Formula, Symmetry, Theory, Wannier–Mott exciton Rydberg energy Ry* [eV], Exciton Bohr radius (Wannier-Mott model) [Å]
alpha-ZrNBr, -, the Wannier-Mott model (on r2SCAN's masses and permittivity), 0.173, 8.0
CuAuAl2Te4, I-42m, the Wannier-Mott model (on r2SCAN's masses and permittivity), 0.012, 66.3
Ba2NiTiO5, P4/mmm, the Wannier-Mott model (on r2SCAN's masses and permittivity), 0.159, 7.1
K2TlInS4, I-42m, the Wannier-Mott model (on r2SCAN's masses and permittivity), 0.161, 9.1
Ra2CuSbF2, P63/mmc, the Wannier-Mott model (on r2SCAN's masses and permittivity), 0.055, 20.3
CuGaBr4, P-42c, the Wannier-Mott model (on r2SCAN's masses and permittivity), 0.299, 6.2
rhombohedral BiAlO3, R3c, the Wannier-Mott model (on r2SCAN's masses and permittivity), 0.171, 7.4
Rb3Sn2O3Br, P-3m1, the Wannier-Mott model (on r2SCAN's masses and permittivity), 0.338, 5.9
cotunnite-type SnCl2, Pnma, the Wannier-Mott model (on r2SCAN's masses and permittivity), 0.370, 4.2
BaHgTeS, Cmc21, the Wannier-Mott model (on r2SCAN's masses and permittivity), 0.038, 23.3
Sr2AsCl, R-3m, the Wannier-Mott model (on r2SCAN's masses and permittivity), 0.124, 11.6
Sr2CaCl6, P-62m, the Wannier-Mott model (on r2SCAN's masses and permittivity), 0.535, 4.2
BaPtH4, C2/c, the Wannier-Mott model (on r2SCAN's masses and permittivity), 0.329, 4.8
Na2Zn3As2Te, P63mc, the Wannier-Mott model (on r2SCAN's masses and permittivity), 0.011, 74.4
Ca2SnO4, Pbam, the Wannier-Mott model (on r2SCAN's masses and permittivity), 0.323, 6.1
beta-SbO2, C2/c, the Wannier-Mott model (on r2SCAN's masses and permittivity), 0.304, 4.9
RbNaF2, R-3m, the Wannier-Mott model (on r2SCAN's masses and permittivity), 1.399, 2.5
AsOBr, P21, the Wannier-Mott model (on r2SCAN's masses and permittivity), 0.220, 8.1
CsCuSnS3, P2221, the Wannier-Mott model (on r2SCAN's masses and permittivity), 0.070, 16.0
SnN2H2, I-42d, the Wannier-Mott model (on r2SCAN's masses and permittivity), 0.259, 8.1
InGa2S3, Cm, the Wannier-Mott model (on r2SCAN's masses and permittivity), 0.065, 19.7
Ge2ON2, Cmc21, the Wannier-Mott model (on r2SCAN's masses and permittivity), 0.291, 6.4